Crystal, System, Functional, Remark, Distance from B to Ga (the nearest Ga) [Å], Stretching force constant between B and Ga (the nearest Ga) [eV/Å²], Distance from B to As (the 2 nearest As) [Å], Stretching force constant between B and As (the 2 nearest As) [eV/Å²], Distance from B to Ga (the 2nd nearest Ga) [Å], Stretching force constant between B and Ga (the 2nd nearest Ga) [eV/Å²]
cubic gallium(III) arsenide, "interstitial B, in the q = -1 charge state", HSE06, "from a small supercell, whose images affect the defect strongly", 1.99, 12.5, 2.06, 8.3, 2.14, 6.5